Computed values

DD-PBE0 on HSE06 geometries gives the vacancy complexed with a substitutional boron impurity in diamond cubic Si [Fd-3m] (charge 0, spin 1/2, about Cs symmetry, nucleus: Si with 3 Si at 2.37 to 2.47 Å, 3.7 Å from the atom with the most spin, mean of 2 alike) a site spin magnetisation (Voronoi-cell integration) of 0.039 electrons.
RPBE ΔSCF on r2SCAN+rVV10 geometries predicts that a surface Pt atom (bonded to 9 Pt, and to Ru of the adsorbate; 0.1 Å above the adsorbate-free surface's top heavy atom; one of 2 alike) beside the adsorbed product of the step RuCp2 → Ru(C5H5)* + C5H5* on bare Pt(111) (coverage 0.94 per nm²) (remark: its lab check passed, but had no case like this; the program warned about the relaxation's electronic state; the product may have lower forms) has a Pt 4f7/2 core-level binding energy relative to E_F (calibrated against one experimental peak) of 70.71 eV and a Pt 4f7/2 BE shift from the substrate signal of -0.35 eV.